Au₃NbTe₄ (P4̄3m, No. 215), cadmium at the gold position, 1 of 12 replaced
functional: DFT-r2SCAN
substitution energy E_sub: 0.50 eV

CoAlF₆ (R3̄, No. 148), silicon at the aluminum position, 1 of 4 replaced
functional: DFT-HSE06
remark: doubtful: the run may have ended in a false, metastable or unconverged electronic or spin state
net spin magnetic moment per cell: 11 μ_B
largest local magnetic moment (spin contribution): 3.199 μ_B

Y₅PtS₄ (I4/mmm, No. 139), (100) surface plane, t_film = 3.9 Å
functional: vdW-DF-cx
remark: doubtful: it includes the strain energy of another functional's geometry
surface energy γ: 1.47 J m⁻²

ZrRuP (P31m, No. 157), antimony at the phosphorus position (next to 3 Ru and 6 Zr), 1 of 9 replaced
functional: AM05
remark: doubtful: the average over energy may be far from the value at the Fermi level itself, and can even change the other way
mean density of states in a window of roughly ±0.4 eV centred on EF: 0.517 states/eV per atom

Y₇Ga₃N₂ (P2/m, No. 10), indium at the gallium position (12-fold site), 1 of 6 replaced
functional: DFT-r2SCAN
unit-cell edge length a: 4.781 Å
unit cell dimension b: 4.633 Å
lattice constant c: 12.20 Å
mean dopant–neighbour distance over the 12 closest atoms: 3.375 Å
volume change per atom: 0.988 %

HfTaVC₂ (R3m, No. 160), (112̄0) surface plane, t_film = 9.3 Å
functional: vdW-DF3-opt1
electron work function: 3.60 eV

Cu₂MnSiS₄ (I4̄2m, No. 121)
functional: DFT-r2SCAN
ΔHf: -0.74 eV/atom

Au₂Cu₂Sn (P4/mbm, No. 127)
functional: HSEsol
mean density of states in a window of roughly ±0.4 eV centred on EF: 0.226 states/eV per atom